Calculated properties

Zr$_3$Hf$_2$CN$_4$ in R-3m, #166
functional: DFT-r2SCAN
volume: 12.0 Å³/atom